Computed values

When a neutral vacant Ga site (Va(Ga)) (site 3 of 4) in YZr₂Ga₉ (P4/mmm, tetragonal) (24-atom cell) is calculated with r2SCAN meta-GGA, the N(E) within ~0.4 eV of EF is 0.337 states/eV per atom.
We ran HSE06 hybrid DFT on Cd on the In site (Cd(In)) in Au₆In (P4/mmm, tetragonal) (1 in 4) (remark: doubtful: the k-mesh, or the interpolation on it, may be too coarse) and found that its N(E) within ~0.4 eV of EF is 0.259 states/eV per atom.